DFT results

Co4 Zn1 (I4/m, no. 87)
functional: HSE06
magnetic moment: 1.5 μB/atom